- Ni₇CuIn₄ intermetallic (space group #187): r²SCAN+rVV10 density of states within about 0.4 eV of the Fermi level 0.666 states/eV per atom
- ZrNb₂ReS₈ (zirconium niobium rhenium sulfide) (space group #156), sheared by +6.75% between the [11̄00] and [112̄0] axes: r²SCAN+D3(BJ) density of states within about 0.4 eV of the Fermi level 0.512 states/eV per atom, energy relative to the unstrained cell 11.05 meV/atom, shear stress 2.973 GPa
- L12 Pd₃Cr, +1.6% (001) biaxial strain: HSE06 hybrid DFT density of states within about 0.4 eV of the Fermi level 0.765 states/eV per atom, spin polarisation near the Fermi level -15.18 %, largest spin moment on one atom 3.831 μB
- La₂Cu₂O₅ (lanthanum copper oxide) (space group #55), -2.4% (001) biaxial strain: DFT-LDA density of states within about 0.4 eV of the Fermi level 0.239 states/eV per atom
- Fe₄Co₆Pd₅Pt intermetallic (space group #2): BEEF-vdW (remark: doubtful: the cells may differ in a second way, such as a distortion that only some of them made, so their differences needn't come from the stated change) density of states within about 0.4 eV of the Fermi level 1.038 states/eV per atom, spin polarisation near the Fermi level -69.43 %, largest spin moment on one atom 2.773 μB
- Cr₂IrSbO₈ (space group #65), under uniaxial strain of +0.75% in the [001] direction: r2SCAN meta-GGA (remark: doubtful) density of states within about 0.4 eV of the Fermi level 0.206 states/eV per atom, spin polarisation near the Fermi level 84.05 %, largest spin moment on one atom 2.656 μB, energy relative to the unstrained cell 0.697 meV/atom, uniaxial stress, positive in tension 3.040 GPa
- Ta₂Zr₄SiC₄ (space group #12), 8 GPa: HSE06 hybrid DFT density of states within about 0.4 eV of the Fermi level 0.268 states/eV per atom
- Al₄Ga₂N₃As₃ (space group #8), under uniaxial strain of -1% in the [010] direction: r2SCAN meta-GGA density of states within about 0.4 eV of the Fermi level 0.075 states/eV per atom, energy relative to the unstrained cell 0.659 meV/atom, uniaxial stress, positive in tension -1.385 GPa
- Au₂ZnGa₃ intermetallic (space group #115): PBEsol+D3(BJ) density of states within about 0.4 eV of the Fermi level 0.336 states/eV per atom
- NbMoCo (space group Cm): r²SCAN+rVV10 density of states within about 0.4 eV of the Fermi level 0.969 states/eV per atom
- Cr₂OTeBr₂ (space group #59), 1 GPa: r2SCAN meta-GGA density of states within about 0.4 eV of the Fermi level 0.362 states/eV per atom, spin polarisation near the Fermi level 80.94 %, largest spin moment on one atom 3.195 μB
- ordered Cu₅Al₀.₅In₀.₅ (space group #189), +2% (0001) biaxial strain: DFT-LDA density of states within about 0.4 eV of the Fermi level 0.297 states/eV per atom
- HfPd intermetallic (space group #51), with the lattice vectors of TiPd: SCAN density of states within about 0.4 eV of the Fermi level 0.641 states/eV per atom
- In₂Au₄SbBi (space group #22): DFT (PBEsol) (remark: doubtful) density of states within about 0.4 eV of the Fermi level 0.405 states/eV per atom
- Cu6MoO8 (space group Pm-3), -3.6% uniaxial strain along [110]: optB88-vdW density of states within about 0.4 eV of the Fermi level 0.723 states/eV per atom
- Ti3B2O (space group Immm): HSE06 hybrid DFT density of states within about 0.4 eV of the Fermi level 0.163 states/eV per atom
- Nb3VS8 (space group P-6m2): SCAN+rVV10 (remark: doubtful: a missing or small moment may come from starting with too little spin, or none) density of states within about 0.4 eV of the Fermi level 0.577 states/eV per atom, spin polarisation near the Fermi level 1.58 %
- ordered ZrI₀.₅Cl₀.₅Br₂ (space group #8): rev-vdW-DF2 (remark: doubtful: it relaxed to a cell whose proportions differ from the given one's by over 8%) density of states within about 0.4 eV of the Fermi level 0.611 states/eV per atom
- ordered TaPtGe₀.₅Si₀.₅ (space group #26): r²SCAN+rVV10 density of states within about 0.4 eV of the Fermi level 0.480 states/eV per atom
- Ga (space group #166), -2.25% (0001) biaxial strain: SCAN density of states within about 0.4 eV of the Fermi level 0.228 states/eV per atom
- Mn3Co2Pt3Ni4 (space group P2/m), +3.38% shear strain between [100] and [010]: DFT (PBEsol) density of states within about 0.4 eV of the Fermi level 1.260 states/eV per atom, spin polarisation near the Fermi level 7.19 %, largest spin moment on one atom 3.224 μB, energy relative to the unstrained cell 4.808 meV/atom, shear stress 3.795 GPa
- TaSn₂TiSe₃S₅ (space group #6): rev-vdW-DF2 density of states within about 0.4 eV of the Fermi level 0.286 states/eV per atom
- SnVF5 (space group Immm), spins ferromagnetic: DFT (PBEsol) density of states within about 0.4 eV of the Fermi level 0.454 states/eV per atom, spin polarisation near the Fermi level 100 %, shear modulus (Hill average) 23.19 GPa, Young's modulus (Hill average) 63.18 GPa, largest spin moment on one atom 1.599 μB, Poisson's ratio (Hill average) 0.362
- LaTlS₂ (lanthanum thallium sulfide) (space group #10), P2/m ordered phase, 67% dissimilar pairs: r2SCAN meta-GGA density of states within about 0.4 eV of the Fermi level 0.268 states/eV per atom, energy relative to the R-3m order 207.5 meV/atom
- W₂FePt₉ intermetallic (space group #123): HISS density of states within about 0.4 eV of the Fermi level 0.459 states/eV per atom, spin polarisation near the Fermi level -74.88 %, largest spin moment on one atom 3.680 μB
- MnRh2TeO8 (space group P2/m): DFT (PBEsol) density of states within about 0.4 eV of the Fermi level 0.417 states/eV per atom, spin polarisation near the Fermi level 9.46 %, largest spin moment on one atom 2.241 μB
- CuNiAl₁₂ intermetallic (space group #148): r2SCAN meta-GGA density of states within about 0.4 eV of the Fermi level 0.377 states/eV per atom
- Fe8Pt6CoPd (space group P-1), at 5 GPa: r2SCAN meta-GGA density of states within about 0.4 eV of the Fermi level 0.509 states/eV per atom, spin polarisation near the Fermi level -54.06 %, largest spin moment on one atom 3.310 μB
- Fe3In4 (space group C2/m), at 12 GPa: r2SCAN meta-GGA density of states within about 0.4 eV of the Fermi level 0.567 states/eV per atom, largest spin moment on one atom 2.377 μB
- ZrCoSi (zirconium cobalt silicide) (space group #62), +2.4% (010) biaxial strain, out-of-plane dimension fixed: r2SCAN meta-GGA density of states within about 0.4 eV of the Fermi level 0.674 states/eV per atom, energy relative to the unstrained cell 20.44 meV/atom, mean in-plane stress, positive in tension 8.788 GPa
- Ti₃Si₂O (space group #12): DFT (PBEsol) density of states within about 0.4 eV of the Fermi level 0.665 states/eV per atom
- V₂Ti₃Si₄ (vanadium titanium silicide) (space group #14), +1.5% (001) biaxial strain: v2-sregTM density of states within about 0.4 eV of the Fermi level 0.548 states/eV per atom